{"compound": "AgBi4F13", "space_group": "I-4", "method": "r2SCAN", "F 2p electron count per atom (filled states)": 5.6, "centroid of the occupied F 2p PDOS (E_VBM = 0) [eV]": -3.61}
{"compound": "CuLa2Ni3Sb4", "space_group": "P-4m2", "method": "r2SCAN", "La 5d electron count per atom (filled states)": 2.3, "La 5d-band center vs. E_F (occupied states) [eV]": -2.85, "La 4f electron count per atom (filled states)": 0.2, "La 4f-band center vs. E_F (occupied states) [eV]": -1.71, "Ni 3d electron count per atom (filled states)": 9.0, "Ni 3d-band center vs. E_F (occupied states) [eV]": -1.95}